DFT results

We ran B2GP-PLYP-D3(BJ)//ωB97X-D3(BJ) on the gas-phase dissociative ionization e⁻ + SO2Cl → SOCl + O⁺ + 2 e⁻ (remark: not checked against measurements) and found that its thermochemical threshold energy at 0 K is 17.20 eV.